Simulation summary

When rock salt GaN with Zr on 6.25% of the cation sites and compensating vacancies on 2.08% of the cation sites (stress-free, one quasi-random Ga44Zr3N48 cell) is calculated with DFT-LDA (remark: the same calculation in HSE06 missed its lab check), the calculated band gap Eg (counting any defect levels) is 0.6 eV.
When a single gas-phase pair of neutral Ba and Hf atoms (lowest state found, referenced to the free atoms) is calculated with scalar-relativistic ωB97M-V (remark: not checked against measurements; lacks spin-orbit coupling, which matters here), the interaction energy at a separation of 1.8 Å is 13.16 eV, the interaction energy at a separation of 2 Å is 5.616 eV, the interaction energy at a separation of 2.2 Å is 2.097 eV, the interaction energy at a separation of 2.4 Å is 0.662 eV and the interaction energy at a separation of 2.6 Å is 0.213 eV.
We ran ωB97M-V//ωB97X-D3(BJ) on gaseous InCl2(OEt) (name: dichloro(ethoxo)indium) (remark: the ion is at best metastable) and found that its ΔE_relax (cation, neutral geometry → cation geometry) is -0.82 eV.
We ran r2SCAN+rVV10//rev-vdW-DF2 on C2H2 on the mixed aluminum/cobalt-terminated CoAl (110) surface (remark: the same calculation in rev-vdW-DF2 missed its lab check on binding energies; the slab's lower magnetic state isn't used) and found that its adsorption free energy in the harmonic approximation at 200 °C and 10 Pa is -2.22 eV, its adsorption free energy in the harmonic approximation at 300 °C and 10 Pa is -1.96 eV and its adsorption free energy in the harmonic approximation at 400 °C and 10 Pa is -1.70 eV.
We ran RPA+rSE@PBEsol//r2SCAN+rVV10 on RuO4 adsorbed on hydroxylated monoclinic ZrO2(-111), with 4.5 bridging OH per nm² (coverage 0.75 per nm², intact) (remark: not checked against measurements; a bond of the surface opens) and found that its Ead (negative values indicate attraction to the surface) is -1.52 eV.
We ran r2SCAN+rVV10 on a surface Ru atom (bonded to 9 Ru, and to N of the adsorbate; 0.1 Å above the adsorbate-free surface's top heavy atom; one of 3 alike) beside adsorbed atomic N on uncovered (0001) face of ruthenium (at a coverage of 0.99/nm²) and found that its shortest Ru–Ru bond length is 2.59 Å, its upper end of the Ru–Ru bond-length range is 2.85 Å and its Ru–N bond length to the adsorbate is 1.91 Å.
When a single GeSe sheet adopting the SnS crystal structure (ε_biaxial = +2%, nonpolar geometry using the polar state's lattice vectors) is calculated with DFT-LDA (remark: not checked against measurements), the energy difference ΔE relative to the polar phase is 56.95 meV per 4-atom cell.
When a Ga atom (bonded to 4 O; 3.02 Å from the defect) at an O vacancy holding one H (charge +1; as H on metal; the missing O was bonded to 2 Ga and 2 Zn; nearest metals Ga at 1.9 Å, Zn at 2.1 Å, Zn at 2.5 Å, Ga at 3.0 Å and Zn at 3.1 Å) in amorphous In-Ga-Zn oxide (In:Ga:Zn = 1:3:6) is calculated with LAK on r2SCAN geometries (remark: such values missed their lab check; a learned potential made the glass), the ⁷¹Ga C_Q is 21.7 MHz.
When Pt on Si's site in diamond cubic Si [Fd-3m] (charge -1, spin 1/2, about C1 symmetry, nucleus: Si with 4 Si at 2.34 to 2.36 Å, 3.86 Å from the atom with the most spin) is calculated with PBEsol on HSE06 geometries (remark: not the lowest state that a search found; the ground state is unsure; the isotropic part lacks core polarization), the ²⁹Si Fermi contact term is -22.1 MHz and the b(²⁹Si) (A∥ = a + 2b) is -2.35 MHz.
When the aqueous equilibrium [MoO3(OH)]⁻ + H3PO4 + H2O ⇌ [MoO2(HPO4)(OH)(H2O)2]⁻ (ligand, in any protonation state: phosphate) is calculated with ωB97M-V/C-PCM//B3LYP-D4 with no outer waters (remark: not checked against measurements, and ωB97M-V/SMD's mean absolute error on binding constants is 8.1 log units), the logarithmic equilibrium constant log K at 25 °C is 2.8.
We ran LC-ωPBE-D3(BJ)/SMD//B3LYP-D4 with no outer waters on the aqueous conversion of [Cu(C4H5O6)(H2O)5]⁺ (octahedral, doublet, ligand bound by 1 carboxyl O, protonated at alcohol O ×2 and carboxyl O) to [Cu(C4H5O6)(H2O)3]⁺ (octahedral, doublet, ligand bound by 1 alcohol OH and 2 carboxyl O, protonated at alcohol O, carboxyl O and coordinated alcohol O) (balanced by liquid water; ligand, in any protonation state: L-tartrate) (remark: not checked against measurements) and found that its change in standard Gibbs free energy at 25 °C is -11.8 kJ mol⁻¹.
We ran r2SCAN+rVV10 on a surface Si atom (bonded to 2 Si and 4 Ti, and to Ga of the adsorbate; 0.1 Å below the adsorbate-free surface's top heavy atom) beside intact adsorbed GaMe3 on bare C54-TiSi2(001) (coverage 0.64 per nm²) (remark: the thin slab distorts; the surface is metastable, as it has a lower form; at best metastable, as a reacted form is lower) and found that its shortest Si–Si bond length is 2.44 Å, its upper end of the Si–Si bond-length range is 2.53 Å, its shortest Si–Ti bond length is 2.61 Å, its longest Si-Ti bond distance is 2.75 Å and its Si–Ga bond length to the adsorbate is 2.46 Å.